| Crystal | Space group | System | Theory | Result |
|---|---|---|---|---|
| Ge5 Si9 | #160 | neutral Si vacancy (site 5 of 9), cell size N$_{atoms}$ = 42 | GFN1-xTB (tight binding) | calculated HOMO-LUMO energy gap ΔE$_{HL}$ 0.000 eV |
| magnesium tantalate (MgTa$_2$O$_6$) | #31 | substitutional N impurity at the O site (site 4 of 4), 1 out of 24 | HSE06@PBE | calculated HOMO-LUMO energy gap ΔE$_{HL}$ 2.045 eV; total spin magnetic moment of the cell 1 μB; largest atomic spin magnetic moment 0.256 μB |
| In2GaSb3 | Pm | Ge substituting for Sb (site 2 of 6), 1 in 12 | DFT-PBEsol | calculated HOMO-LUMO energy gap ΔE$_{HL}$ 0.000 eV |
| TiSnS3Se | P3m1 | neutral Ti-on-Sn antisite, under +1.6% of biaxial strain in the (0001) plane, 24-atom cell | DFT (LDA) | calculated HOMO-LUMO energy gap ΔE$_{HL}$ 0.000 eV |
| ordered Sn$_{0.25}$Ge$_{0.125}$Si$_{0.625}$ | #111 | - | DFT (LDA) | calculated HOMO-LUMO energy gap ΔE$_{HL}$ 0.134 eV |
| rhombohedral graphite (C) | R-3m | - | vdW-DF-cx | calculated HOMO-LUMO energy gap ΔE$_{HL}$ 0.000 eV |
| HfSiC2 | P3m1 | P substituting for C (site 3 of 6), 16.7% P | MS2 | calculated HOMO-LUMO energy gap ΔE$_{HL}$ 0.000 eV |
| InGa5P2As4 | P3m1 | neutral Ga vacancy (site 2 of 5), 36-atom cell | DFT-PBEsol | calculated HOMO-LUMO energy gap ΔE$_{HL}$ 0.000 eV |